DFT results

We ran DFT (PBE) on Mn4 O3 S5 (#6) (remark: not the ground state; doubtful: it includes the strain energy of another functional's geometry) and found that its energy of mixing from MnO2 and MnS2 in the Pnma structure is 77.84 meV/atom.